Computed values

According to scalar-relativistic r2SCAN, an isolated Cr⁰–Sn⁰ atom pair (most stable electronic state found, plus sign indicates excess positive charge on the Sn side) has a dipole moment (2.2 Å apart) of -2.74 D and a dipole moment (2.4 Å apart) of -2.53 D.